Simulation summary

1. Dy2Ho2Ir3 (space group R-3m): r²SCAN formation energy -0.95 eV per atom
2. tin monoxide (SnO) (space group Pmn2_1, no. 31), H at an interstitial site: the study of a defect in DD-RSH-CAM (with r²SCAN+rVV10's lattice and size correction) defect's acceptor level by DD-RSH-CAM, above the valence-band top 1.80 eV, defect's deepest level by DD-RSH-CAM, from the nearer band edge 0.65 eV, interstitial hydrogen's donor level below the conduction-band bottom, by DD-RSH-CAM 0.65 eV, formation energy of interstitial H⁺ at the valence-band top, from H2 gas, by DD-RSH-CAM -0.12 eV